Computed values

1. Ca2Al3 (Fdd2), (100) surface, d_slab = 5.1 Å: r2SCAN γ_surf 0.88 J/m^2
2. KClF2 (R-3m), (11-20) surface, d_slab = 8.6 Å: r2SCAN+D3(BJ)-ATM γ_surf 0.23 J/m^2
3. SrAuBi (P-6m2), (11-20) surface, 9.5 Å film: r2SCAN+D3(BJ)-ATM γ_surf 0.75 J/m^2
4. CaMgGe (Pnma), (100) surface, d_slab = 14.8 Å: optB86b-vdW (remark: doubtful: it includes the strain energy of another functional's geometry) γ_surf 0.98 J/m^2
5. Ti5MnRh4 (P4/mmm), (110) surface, 6.3 Å film: PBEsol γ_surf 2.34 J/m^2
6. ordered Mg0.5Hg0.5O (C2/c), (001) surface, d_slab = 8.0 Å: HSE06 γ_surf 0.26 J/m^2
7. ordered In0.25Al0.75As0.5Sb0.5 (R3m), (11-20) surface, d_slab = 10.6 Å: PBEsol γ_surf 0.60 J/m^2
8. FeNi6 (R-3), (10-11) surface, d_slab = 4.1 Å: r2SCAN+rVV10 γ_surf 2.91 J/m^2
9. Ru4Ir4Co (I4/mmm), (100) surface, d_slab = 8.0 Å: r2SCAN (remark: doubtful: it includes the strain energy of another functional's geometry) γ_surf 3.06 J/m^2
10. Zr3C (R-3m), (11-20) surface, 6.5 Å film: PET-MAD-S 1.6 (machine-learned potential) γ_surf 2.19 J/m^2
11. CaPdIn2 (Cmcm), (001) surface, d_slab = 7.7 Å: r2SCAN+SOC (remark: doubtful: it includes the strain energy of another functional's geometry) γ_surf 1.09 J/m^2
12. IrSn2 (Fm-3m), (311) surface, 3.8 Å film: r2SCAN γ_surf 1.10 J/m^2
13. ordered Hf0.5Zr0.5N (P-6m2), (11-20) surface, d_slab = 9.4 Å: r2SCAN γ_surf 2.62 J/m^2
14. InCrO3 (R-3), (0001) surface, d_slab = 9.4 Å: r2SCAN+rVV10 (remark: doubtful: it includes the strain energy of another functional's geometry) γ_surf 1.49 J/m^2
15. MnNi3 (I4/mmm), (100) surface, 5.3 Å film: MEAM (force field) γ_surf 1.90 J/m^2
16. CaCu4P2 (P42/mnm), (001) surface, 9.4 Å film: PBEsol γ_surf 1.28 J/m^2
17. Sc5Si2Te2 (Cmce), (100) surface, d_slab = 14.2 Å: PET-OMat-S (machine-learned potential) γ_surf 0.32 J/m^2
18. Pt2Te (P63/mmc), (0001) surface, d_slab = 8.7 Å: HSE06 (remark: doubtful: it includes the strain energy of another functional's geometry) γ_surf 1.88 J/m^2
19. ScNiGa2 (Cmcm), (001) surface, d_slab = 6.4 Å: HSE06 (remark: doubtful: it includes the strain energy of another functional's geometry) γ_surf 1.86 J/m^2
20. LaAgPb (P63mc), (11-20) surface, d_slab = 7.3 Å: r2SCAN γ_surf 1.01 J/m^2
21. FeCoNi3 (R3m), (11-20) surface, d_slab = 4.9 Å: LDA (remark: doubtful: it includes the strain energy of another functional's geometry) γ_surf 3.39 J/m^2
22. CrRu3 (Imm2), (100) surface, d_slab = 5.3 Å: HSE06 (remark: doubtful: it includes the strain energy of another functional's geometry) γ_surf 3.29 J/m^2
23. ordered Ga0.6Al0.4P (Imm2), (100) surface, d_slab = 5.8 Å: MACE-MPA-0 (machine-learned potential) γ_surf 0.77 J/m^2
24. IrCo2Al (P4/mmm), (110) surface, 9.2 Å film: HSE06 (remark: doubtful: it includes the strain energy of another functional's geometry) γ_surf -0.66 J/m^2
25. FeCo3Ni2 (P3m1), (11-20) surface, d_slab = 3.7 Å: EAM (force field) γ_surf 2.15 J/m^2
26. LaIrGe2Si (I4mm), (100) surface, d_slab = 8.8 Å: vdW-DF2 (remark: doubtful: it includes the strain energy of another functional's geometry) γ_surf 0.68 J/m^2
27. Ni5In3Sn2 (Cmcm), (110) surface, d_slab = 7.9 Å: HSE06 (remark: doubtful: it includes the strain energy of another functional's geometry) γ_surf 1.39 J/m^2
28. ordered Na0.5Li0.5BeAs (P-3m1), (11-20) surface, d_slab = 9.5 Å: sX-LDA (remark: doubtful: it includes the strain energy of another functional's geometry) γ_surf 0.73 J/m^2
29. Au2Ag7Ga2 (C2/m), (010) surface, d_slab = 4.0 Å: PBEsol γ_surf 1.17 J/m^2
30. SrZn2F6 (P-31m), (11-20) surface, d_slab = 5.3 Å: HSE06 γ_surf 0.44 J/m^2
31. Fe4CoPdNi2 (I4mm), (100) surface, 7.2 Å film: PBEsol γ_surf 2.60 J/m^2
32. RhZnSb (F-43m), (110) surface, d_slab = 4.3 Å: LDA (remark: doubtful: it includes the strain energy of another functional's geometry) γ_surf 1.11 J/m^2